EAM (force field) gives tetragonal FePtNi6 [P4/mmm] an elastic tensor component C44 of 116.5 GPa and a ν (Hill average) of 0.331.